Calculations on a single Mo adatom on Cu(111) with 0.25 ML Ge substituted into the top layer with r2SCAN+rVV10 in VASP (remark: not checked against measurements; the added element's arrangement is assumed) yield a ΔE<sub>hop</sub>, easy direction of 0.069 eV.
Calculations on a Ti adatom on Ru(0001) with r2SCAN+rVV10 (remark: this method missed its lab check on barriers; the program warned about an electronic state) yield a ΔE<sub>hop</sub>, easy direction of 0.396 eV.
Calculations on a Ru adatom on W(110) with RPBE (remark: the same calculation in r2SCAN+rVV10 missed its lab check on barriers) yield a ΔE<sub>hop</sub>, easy direction of 0.814 eV.